Task: estimate the r2SCAN result for neutral antisite Ge on the Mo sublattice (next to 3 Ge and 7 Si) in W₂Mo₂Ge₃Si₅ in Pm (calculated in a cell of 24 atoms).
Answer: electronic density of states near the Fermi level (within about 0.4 eV) 0.293 states/eV per atom

Task: estimate the PBE result for Sb substituting for Si (site 5 of 5) in Si5Ge2Sn3 in Cm (20% Sb).
Answer: electronic density of states near the Fermi level (within about 0.4 eV) 0.302 states/eV per atom

Task: estimate the LDA result for a neutral B vacancy in MnB2 in P6/mmm (24-atom cell).
Answer: electronic density of states near the Fermi level (within about 0.4 eV) 0.389 states/eV per atom, total spin magnetic moment of the cell 0.000 Bohr magnetons and largest atomic spin magnetic moment 1.918 Bohr magnetons

Task: estimate the LDA result for neutral antisite Ru on the Ir sublattice (next to 7 Al and 1 Ru) in MoRu₂Ir₂Al₄ in P3m1 (calculated in a cell of 36 atoms).
Answer: electronic density of states near the Fermi level (within about 0.4 eV) 0.747 states/eV per atom

Task: estimate the PBE+D3(BJ) result for a Sb-for-Te substitution in TaMoSe₃Te in P3m1 (1 of 4 replaced).
Answer: electronic density of states near the Fermi level (within about 0.4 eV) 0.404 states/eV per atom

Q: What does r2SCAN give for TiAlC₂ in R3̄m?
A: The electronic density of states near the Fermi level (within about 0.4 eV) is 0.399 states/eV per atom.

Q: What does r2SCAN give for Ga substituting for Si in A15 Mo3Si in Pm-3n (1 in 8)?
A: The electronic density of states near the Fermi level (within about 0.4 eV) is 0.460 states/eV per atom.

Q: What does PBE give for a Mn-for-Ti substitution in TiAu₄ in C2/m (1 of 6 replaced)?
A: The electronic density of states near the Fermi level (within about 0.4 eV) is 0.437 states/eV per atom, the spin polarization P close to the Fermi level is 6.02 %, the total spin magnetic moment of the cell is 4.731 Bohr magnetons and the largest atomic spin magnetic moment is 4.138 Bohr magnetons.

Q: What does PBE give for a neutral H interstitial defect in Ba₃C in P3̄1m (calculated in a cell of 24 atoms)?
A: The electronic density of states near the Fermi level (within about 0.4 eV) is 0.871 states/eV per atom.

Q: What does AM05 give for Li2NaHg in Fm-3m?
A: The electronic density of states near the Fermi level (within about 0.4 eV) is 0.452 states/eV per atom.

Q: What does PBEsol give for S substituting for Sb (site 1 of 2) in In3PSb2 in P3m1 (1 in 8)?
A: The electronic density of states near the Fermi level (within about 0.4 eV) is 0.127 states/eV per atom.

Q: What does revTPSS give for ZrTi₃Re₈ in P3m1?
A: The electronic density of states near the Fermi level (within about 0.4 eV) is 1.060 states/eV per atom.

Task: estimate the r2SCAN result for Hf₂CN in P4/mmm.
Answer: electronic density of states near the Fermi level (within about 0.4 eV) 0.210 states/eV per atom, G_Hill 203.0 GPa, Hill Young's modulus EH 485.3 GPa, excess enthalpy over a mechanical mixture of Fm3̄m HfN and Fm3̄m HfC -74.41 meV atom⁻¹, polycrystalline Poisson's ratio ν (Hill average) 0.195 and polycrystalline longitudinal sound velocity 6.370 km s⁻¹

Q: What does LAK give for neutral antisite Au on the Li sublattice (next to 4 Ge and 4 Li) in Li₂AuGe in F4̄3m (calculated in a cell of 32 atoms)?
A: The electronic density of states near the Fermi level (within about 0.4 eV) is 0.220 states/eV per atom.

Q: What does PBE give for TaTiPN in I-4m2?
A: The electronic density of states near the Fermi level (within about 0.4 eV) is 0.627 states/eV per atom.

Task: estimate the PBE result for a Fe-for-Al substitution (site 1 of 3) in RuPtCu₂Al₄ in Cmm2 (25% Fe-doped).
Answer: electronic density of states near the Fermi level (within about 0.4 eV) 0.478 states/eV per atom, spin polarization P close to the Fermi level -12.49 %, total spin magnetic moment of the cell 3.416 Bohr magnetons and largest atomic spin magnetic moment 2.762 Bohr magnetons

Q: What does LDA give for a neutral W monovacancy in SnWO₄ (tin tungstate) in I4₁md (calculated in a cell of 24 atoms)?
A: The electronic density of states near the Fermi level (within about 0.4 eV) is 0.205 states/eV per atom.

Q: What does PW91 give for cubic niobium-tin (remark: doubtful)?
A: The electronic density of states near the Fermi level (within about 0.4 eV) is 1.116 states/eV per atom.

Q: What does LDA give for Pt2Mo-type VNi₂ (-0.5% biaxial strain in the (100) plane)?
A: The electronic density of states near the Fermi level (within about 0.4 eV) is 0.859 states/eV per atom.

Q: What does WC give for ZrTiSi₂ in Pmn2₁ (-3% biaxial strain in the (001) plane, indexed on the ordered cell)?
A: The electronic density of states near the Fermi level (within about 0.4 eV) is 0.365 states/eV per atom.

Q: What does PBE give for a neutral N vacancy (next to 3 Nb and 3 V) in V2NbN3 in P-6m2 (24-atom cell)?
A: The electronic density of states near the Fermi level (within about 0.4 eV) is 0.379 states/eV per atom.

Task: estimate the PBEsol result for a Fe-for-Ni substitution in SrNiO₂ in Cmcm (12.5% Fe-doped).
Answer: electronic density of states near the Fermi level (within about 0.4 eV) 0.380 states/eV per atom, spin polarization P close to the Fermi level -18.80 %, total spin magnetic moment of the cell 5.43 Bohr magnetons and largest atomic spin magnetic moment 2.343 Bohr magnetons

Task: estimate the LDA result for HfTiV4H8 in I-4.
Answer: electronic density of states near the Fermi level (within about 0.4 eV) 0.523 states/eV per atom

Task: estimate the r2SCAN result for Nb4C2PS in P-6m2 (under +2.4% of biaxial strain in the (0001) plane).
Answer: electronic density of states near the Fermi level (within about 0.4 eV) 0.364 states/eV per atom

Q: What does PBE give for a neutral Zr monovacancy in HfZrNbN₃ in Imm2 (calculated in a cell of 30 atoms)?
A: The electronic density of states near the Fermi level (within about 0.4 eV) is 0.340 states/eV per atom.

Task: estimate the r2SCAN result for WMoN₂ in P3m1.
Answer: electronic density of states near the Fermi level (within about 0.4 eV) 0.352 states/eV per atom

Task: estimate the GFN1-xTB (tight binding) result for a neutral Si monovacancy (site 3 of 6) in Si₂CGe in P3m1 (calculated in a cell of 36 atoms).
Answer: electronic density of states near the Fermi level (within about 0.4 eV) 0.173 states/eV per atom

Task: estimate the PBEsol result for a Mg-for-Na substitution in Na₂Ti₂Sb₂O in I4/mmm (25% Mg-doped).
Answer: electronic density of states near the Fermi level (within about 0.4 eV) 0.511 states/eV per atom

Q: What does PBE give for Ni₆CdHg₂Pb₃ in P6̄m2?
A: The electronic density of states near the Fermi level (within about 0.4 eV) is 0.579 states/eV per atom and the excess enthalpy over a mechanical mixture of P6̄m2 Ni₂CdPb and P6̄m2 Ni₂HgPb is -1.612 meV atom⁻¹.

Task: estimate the r2SCAN result for Al substituting for Mg in Mg2Sc in P63/mmc (6.25% Al).
Answer: electronic density of states near the Fermi level (within about 0.4 eV) 0.945 states/eV per atom

Q: What does PBEsol give for a neutral B monovacancy in α-molybdenum diboride in P6/mmm (calculated in a cell of 24 atoms)?
A: The electronic density of states near the Fermi level (within about 0.4 eV) is 0.449 states/eV per atom.

Task: estimate the r2SCAN+SOC result for a Zn-for-Cu substitution (site 3 of 3) in PtCu₃Sn₄ in P2/m (16.7% Zn-doped).
Answer: electronic density of states near the Fermi level (within about 0.4 eV) 0.368 states/eV per atom